Simulation summary

formula  symmetry  system  theory  formation energy [eV]
triclinic Ag2Mo2O7  -  neutral vacant oxygen site, O-rich chemical potentials, position 2i, (x, y, z) = (0.37, 0.99, 0.22)  r²SCAN  3.51
double perovskite Sr2NiTeO6  C2/m  neutral vacant nickel site, in the nickel-rich limit  r2SCAN+U  5.19